DFT results

HSE06 gives KWF7 in R3m a calculated energy gap of 6.5 eV. HSE06 gives Ca₄SrSb₄ in Cmce a calculated energy gap of 0.4 eV. HSE06 with spin-orbit coupling predicts that GeSbI2 in P-3m1 has a calculated energy gap of 0.6 eV. HSE06 predicts that IrSeI in P3m1 has a calculated energy gap of 1.0 eV.